First-principles data

formula, symmetry, method, compression modulus [GPa]
Mg2Hg4Te3Se3, "P1, no. 1", DFT (PBEsol), 44
Ti2Hf3CN4, "P-6m2, no. 187", PET-OMat-S (machine-learned potential), 224